{"compound": "UMn", "space_group": "Fd-3m", "system": "(111) surface plane", "method": "PBEsol", "surface energy per unit area [J/m^2]": 2.67}
{"compound": "sulvanite-type copper tantalum sulfide", "space_group": "P-43m", "system": "temperature: 300", "method": "Boltzmann equation in the hybrid HSE06", "average lattice thermal conductivity at 300 K from the Boltzmann transport equation (HSE06) [W/m·K]": 4.75, "lattice thermal conductivity along the least conductive direction at 300 K (BTE, HSE06) [W/m·K]": 4.75, "ratio of largest to smallest principal lattice thermal conductivity at 300 K from the phonon Boltzmann equation at the HSE06 level": 1.00, "mean ratio of phonon linewidth to phonon frequency at 300 K from the Boltzmann equation with HSE06 force constants [%]": 2.86, "HSE06 BTE fraction of phonon thermal conductivity arising from intermode tunneling at 300 K [%]": 2.10}